Calculations on I interstitial migration in trigonal Ni2Al3 in No. 164 (in its equilibrium configuration I kicks out a host Al atom and occupies its site) with PBEsol on rescaled r2SCAN geometries (remark: not checked against measurements; the lowest interstitial has a host atom off its site, which may take a high barrier to reach; in the undisturbed crystal it would dissolve less, bind to vacancies much more strongly and perhaps move faster; reaching this path from the most stable site may cost more) yield a migration barrier for diffusion in three dimensions (without zero-point energy) of 1.24 eV and a migration barrier for diffusion in three dimensions (with zero-point energy from r2SCAN) of 1.23 eV.
Calculations on Br interstitial migration in trigonal Ta2N in No. 162 with r2SCAN (remark: not checked against measurements; the lowest interstitial has a host atom off its site, which may take a high barrier to reach; in the undisturbed crystal it would dissolve less, bind to vacancies more strongly and perhaps move faster; the small cell strains the interstitial, raising its energy; the small cell strains the saddle, raising its energy; reaching this path from the most stable site may cost more) yield a migration barrier for diffusion in three dimensions (without zero-point energy) of 2.27 eV and a migration barrier for diffusion in three dimensions (with zero-point energy) of 2.27 eV.
With RPBE on rescaled r2SCAN geometries, we obtain for I interstitial migration in cubic CoSi in No. 198 (in its equilibrium configuration I kicks out a host Si atom and occupies its site) (remark: not checked against measurements; the small cell strains the interstitial, raising its energy; the small cell strains the saddle, raising its energy) a migration barrier for diffusion in three dimensions (without zero-point energy) of 2.45 eV and a migration barrier for diffusion in three dimensions (with zero-point energy from r2SCAN) of 2.45 eV.
With PBEsol on rescaled r2SCAN geometries, we obtain for S interstitial migration in hexagonal TaN in No. 189 (in its equilibrium configuration S kicks out a host N atom and occupies its site) (remark: not checked against measurements; the small cell strains the interstitial, raising its energy; the small cell strains the saddle, raising its energy; a lower path may have been missed) a migration barrier for diffusion in three dimensions (without zero-point energy) of 5.19 eV and a migration barrier for diffusion in three dimensions (with zero-point energy from r2SCAN) of 5.17 eV.